Calculated properties

TaHf7N4 (space group P3m1) was studied in AM05, where its calculated electronic band gap equals 0.0 eV.